Compound & Symmetry & Case & Functional & Remark & Result \\
\hline
hydroxylated hexagonal La$_{2}$O$_{3}$(0001) surface at a coverage of 10.0 OH nm⁻² & - & Si atom (in Cl5Si2; bonded to 2 Cl and Si, and to O of the surface) of the adsorbed product of the step O-H* + Si2Cl6 → O-Si(SiCl3)Cl2* + HCl (SiCl3 = trichlorosilyl), coverage 0.83 per nm² & r2SCAN ΔSCF on r2SCAN+rVV10 geometries & not checked against measurements; one of several forms of this termination; the surface is metastable, as it has a lower form; the product may have lower forms & initial-state part of the Si 2p3/2 shift (relative to Si bonded to 3 Cl and Si in gaseous Si2Cl6) -2.79 eV \\
bare Cu(110) & - & ordered monolayer of the phosphonic acid C12H27O3P (R-PO(OH)2 → RPO3H* + ½ H2, R = dodecyl), 4.46 molecules per nm², 2 per cell & BEEF-vdW on rev-vdW-DF2 geometries & not checked against measurements; a thicker slab binds a little more weakly & reaction energy per molecule (from the uncoated surface and the gas, negative if favourable) -2.09 eV \\
F-terminated m-HfO$_{2}$($\bar{1}$11) (18.3 F nm⁻²) & - & C atom (bonded to O and Co; C-O 1.17 Å, C-Co 1.72 Å) of intact adsorbed dicobalt hexacarbonyl tert-butylacetylene, coverage 0.76 per nm² & r2SCAN ΔSCF on r2SCAN+rVV10 geometries & not checked against measurements; the surface is metastable, as it has a lower form; a bond of the surface opens & initial-state part of the C 1s shift (relative to C bonded to O and Co in gaseous CCTBA) 1.39 eV \\
a Si dangling bond (backed by three N) with added S near the interface of Si3N4 on the polar faces of GaN & - & 1.0 Å into the amorphous Si3N4 from interface 2, the N face, (000-1), of GaN against Si3N4 & HSE06 & one site in one model; the passivant also bonds to other atoms; its rebonding leaves an atom further out short of a bond & net spin moment (charge state +1) 0.00 μB; length of the S atom's shortest bond, to Si (charge state +1) 2.125 Å; intrinsic atomic orbital (IAO) charge of the S atom (charge state +1) -0.44 e \\
SiBr$_{2}$N(CH$_{3}$)$_{2}$ on the Mo/Si-terminated (110) surface of tetragonal MoSi$_{2}$ & - & - & RPBE//rev-vdW-DF2 & the same calculation in rev-vdW-DF2 missed its lab check; some starts fell apart, so it may be short-lived & formation energy (against CH4(g), NH3(g), SiH4(g), HBr(g) and H2(g)) 0.14 eV \\
gas-phase DEA reaction MoCl$_{4}$Br + e⁻ → MoCl$_{3}$Br + Cl⁻ & - & - & CCSD(T)//ωB97X-D3(BJ) & not checked against measurements; some of this molecule's thresholds have a large triples correction & thermochemical threshold energy at 0 K -1.66 eV \\
hydroxylated α-Al$_{2}$O$_{3}$(0001) surface with 15.3 bridging OH groups per nm² & - & O atom (in C4FeO4; bonded to C; 2.7 Å above the adsorbate-free surface's top heavy atom; one of 2 alike) of the adsorbed product of the step Fe(CO)5 → Fe(CO)4* + CO, coverage 0.73 per nm² & r2SCAN on r2SCAN+rVV10 geometries & the product may have lower forms; less sure, as electrons probably drifted into a level that the hole pulls down & Bader charge of O (with the core hole, counting its charge) -0.69 e; adsorbate's gain of Bader electrons with the core hole (which overstates the charge transfer) 0.18 \\
reaction MoH2Cp2* → MoHCp2* + H* on Mo(110) precovered with 4.6 H per nm² & - & 1.75 nm² cell & harmonic transition-state theory on optB88-vdW//rev-vdW-DF2 & the same calculation in rev-vdW-DF2 missed its lab check on clean surfaces' barriers; an adsorbate's ring lies on the surface, and has nearly left its metal; may be too fast, as any rise to the separated fragments isn't counted & log10 of the forward rate constant in s⁻¹ (200 °C) 12.2; log10 of the forward rate constant in s⁻¹ (300 °C) 12.4; log10 of the forward rate constant in s⁻¹ (400 °C) 12.5 \\
V_O near the a-HfO$_{2}$/a-Al$_{2}$O$_{3}$ interface & - & 4.1 Å into the amorphous Al2O3 from interface 1, at a site bonded to 3 Al, Fermi level at the VBM of amorphous HfO2, against O2 molecules & r²SCAN & one site in one model; not checked against measurements & formation energy (charge 0) 6.96 eV \\
amorphous indium gallium zinc oxide with an atomic ratio of In:Ga:Zn = 2:3:1 & - & Ga atom (bonded to 5 O; 2.51 Å from the defect) at an O vacancy holding two H (charge +2; as one H on metal and a hydroxyl; the missing O was bonded to 2 In and 2 Ga; nearest metals Ga at 1.9 Å, Ga at 2.4 Å, In at 2.5 Å, In at 3.0 Å and In at 3.4 Å) & LAK on r2SCAN geometries & such values missed their lab check; a learned potential made the glass & quadrupole coupling C_Q of ⁷¹Ga 20.4 MHz \\
zinc-blende GaAs & F-43m & N on As's site next to S on As's site, charge 0, spin 1/2, about Cs symmetry, nucleus: As with 4 Ga at 2.44 to 2.55 Å, 2.55 Å from the atom with the most spin, mean of 2 alike & r2SCAN on HSE06 geometries & this charge is never the stable one; probably depends on the cell's size & quadrupole coupling eQVzz/h of ⁷⁵As 28.4 MHz; net spin on the atom (in its Voronoi cell) 0.049 electrons \\
oxidation of the Si–H bond in the silicon cluster model SiH$_{2}$(SiH$_{3}$)–H by peracetic acid in water & - & 3 further explicit waters, etchant at 1 mol/L, one-step oxidation & r2SCAN-D4/SMD//B3LYP-D4 & this method missed its lab check; another saddle is lower in this method & Gibbs energy barrier at 25 °C (largest rise from the reactants or any minimum reached first) 94.4 kJ/mol; log10 of the Eyring rate per bond in s⁻¹ (25 °C, 1 mol/L of etchant) -3.7 \\
cubic indium aluminum phosphide InAl$_{3}$P$_{4}$ & #215 & Pb-on-In substitution (PbIn), an ordered alloy & r²SCAN & - & Bader charge of the Pb atom (defect charge +1) 0.74 e \\
Ta(110) (clean surface) & - & surface Ta atom (bonded to 10 Ta, and to N of the adsorbate; 0.4 Å above the adsorbate-free surface's top heavy atom) beside intact adsorbed SiMe3(NHSiMe3), coverage 0.81 per nm² & r2SCAN+rVV10 & - & shortest bond length Ta-Ta 2.86 Å; longest bond length Ta-Ta 3.52 Å; bond length Ta-N (to the adsorbate) 2.39 Å \\
MoCl$_{5}$ on a Ge(100)-(2×1) slab whose dimer atoms each carry one Cl & - & coverage 0.78 per nm², intact & r2SCAN+rVV10 & - & deformation energy of the surface 0.00 eV; deformation energy of the adsorbate 0.00 eV; interaction energy of the deformed adsorbate and surface -0.40 eV; nonlocal dispersion term of the adsorption energy -0.28 eV; zero-point energy change on adsorption 0.01 eV; highest harmonic wavenumber of the adsorbate 441 cm-1 \\
antimony interstitial in amorphous Si$_{3}$N$_{4}$ & - & charge 0, mean over cells' lowest sites & r²SCAN & not checked against measurements; a learned potential made the glass; charge or spin leaves the guest in some cells; the guest binds to a flaw of the glass in some cells & solution energy (against a free Sb atom) 0.66 eV \\
amorphous Ga$_{2}$O$_{3}$ & - & O atom (bonded to 3 Ga; 3.74 Å from the defect) at interstitial H (charge +1; as a hydroxyl; nearest metals Ga at 2.3 Å, Ga at 2.6 Å, Ga at 2.7 Å, Ga at 2.7 Å and Ga at 2.9 Å) & r²SCAN & not checked against measurements; a learned potential made the glass; without the cell's charged background, about 0.2 eV higher per unit of positive charge; with the core hole its sign may differ & initial-state O 1s binding-energy shift (relative to its element's mean in the defect-free film) 0.04 eV; initial-state O 1s binding-energy shift (relative to the same atom without the defect) 0.08 eV \\
amorphous Ga-Zn-O with Ga:Zn = 1:5 & - & O atom (neighbours Zn at 1.90 Å (which has 3 O), Zn at 1.92 Å (3 O), Zn at 1.97 Å (4 O), Zn at 2.08 Å (4 O); 2.61 Å from the defect) at an O vacancy (charge +2; the missing O was bonded to 1 Ga and 3 Zn; nearest metals Zn at 2.3 Å, Zn at 2.4 Å, Ga at 2.7 Å, Zn at 2.7 Å and Zn at 3.2 Å) & LAK with a full core hole on r2SCAN geometries & such values missed their lab check; a learned potential made the glass & shift of the onset of the O K-edge absorption (relative to the same atom without the defect) 0.16 eV; shift of the centroid of the O K-edge absorption (relative to the same atom without the defect) -0.23 eV \\
bare GaN(10-10) & - & ordered monolayer of the thiol C6H6S (R-SH → RS* + H*, R = phenyl, H* on a surface anion) & rev-vdW-DF2 & not checked against measurements; a small difference, which magnifies errors & reaction energy per added molecule (on going from 2.43 to 3.04 per nm², negative if favourable) -2.2 eV; reaction energy per added molecule (on going from 3.04 to 4.06 per nm², negative if favourable) -2.8 eV \\
PF$_{2}$O* → PF$_{2}$* + O* on Rh(100) & - & - & rev-vdW-DF2 & this method missed its lab check & activation barrier from the adsorbed reactant 1.23 eV \\
amorphous In-Ga-O with In:Ga = 1:2 & - & Ga atom (bonded to 4 O; 3.84 Å from the defect) at interstitial H (charge +1; as a hydroxyl; nearest metals Ga at 2.3 Å, Ga at 2.4 Å, In at 2.5 Å, Ga at 3.0 Å and In at 3.0 Å) & HSE06 on r2SCAN geometries & such values missed their lab check; a learned potential made the glass & quadrupole coupling C_Q of ⁷¹Ga 14.8 MHz \\
hydroxylated monoclinic ZrO2(-111), with 4.5 bridging OH per nm² & - & O atom (bonded to H and S; donating an H bond to O) of intact adsorbed MeSO3H, coverage 0.75 per nm² & PBEsol ΔSCF on r2SCAN+rVV10 geometries & not checked against measurements; at best metastable, as a reacted form is lower; a bond of the surface opens & core-level O 1s binding-energy shift (relative to O bonded to H and S in gaseous MeSO3H) -2.46 eV \\
polar orthorhombic (Pca21) ZrO$_{2}$ with N on 1.56% of the anion sites and Cl on 1.56% of the anion sites & - & stress-free, Zr32O62NCl cell & r2SCAN+rVV10 & - & density 6.002 g/cm³; effective polar phonon frequency 303 cm-1 \\
amorphous InGaZnO4 & - & O atom (bonded to 1 In, 1 Ga and 2 Zn; 3.21 Å from the defect) at interstitial H (charge -1; as H on metal; nearest metals In at 1.8 Å, In at 2.2 Å, Zn at 2.4 Å, Ga at 3.1 Å and Ga at 3.3 Å) & HSE06 on r2SCAN geometries & such values missed their lab check; a learned potential made the glass; usually not the lowest form at this charge; includes a lasting rearrangement of the glass; the sign means little, as η is near 1 & quadrupole coupling C_Q of ¹⁷O 1.17 MHz \\